| crystal | symmetry | case | theory | result |
|---|---|---|---|---|
| Sr2Mg5Ga3 intermetallic | Amm2, orthorhombic | - | BEEF-vdW | energy of formation -0.24 eV/atom |
| AlTa3C2 MAX phase | - | under an applied pressure of 8 GPa | r²SCAN | lowest optical phonon at the zone centre (negative if imaginary) 53.24 cm⁻¹ |
| hafnium nitride Hf3N | R-3c, rhombohedral | - | WC | density of states within about 0.2 eV of the Fermi level 0.711 states/eV per atom |
| tantalum tin lead selenide Ta3Sn2PbSe6 | P-62m, hexagonal | - | PET-MAD-S 1.6 (machine-learned potential) | energy of formation -0.71 eV/atom |